First-principles data

Formula; Space group; Method; Result
KCeZnSe3; Cmcm; r2SCAN+rVV10; "m_e* (DOS) 19 mₑ; electron effective density of states (Nc) at room temperature 2e+21 per cm³; energy separation to the next conduction band of the same spin 0.00 eV; m*_DOS,h 30 mₑ; VB effective density of states at room temperature 4.1e+21 per cm³; ΔE to next VB (same spin) 0.00 eV"
barium yttrium aluminum sulfide (Ba2YAlS5); Cmc2_1; r2SCAN+rVV10; "m_e* (DOS) 0.56 mₑ; electron effective density of states (Nc) at room temperature 1.1e+19 per cm³; E_CB2 − E_CB1 0.41 eV; hole eff. mass 1.6 mₑ; m*_DOS,h 2.0 mₑ; VB effective density of states at room temperature 7.3e+19 per cm³"
sodium molybdenum bromide (Na2MoBr6); R-3; r2SCAN+U+rVV10; "m_e* (DOS) 0.90 mₑ; electron effective density of states (Nc) at room temperature 2.1e+19 per cm³; energy separation to the next conduction band of the same spin 2.57 eV; absolute energy difference between the majority- and minority-spin conduction band edges 1.57 eV; hole eff. mass 2.4 mₑ; m*_DOS,h 4.6 mₑ"
bismuth gallium aluminum selenide (BiGaAlSe4); P4/nnc; r2SCAN+rVV10; "m_e* (DOS) 3.0 mₑ; electron effective density of states (Nc) at room temperature 1.3e+20 per cm³; E_CB2 − E_CB1 0.00 eV; hole eff. mass 1.8 mₑ; m*_DOS,h 3.9 mₑ; VB effective density of states at room temperature 1.9e+20 per cm³"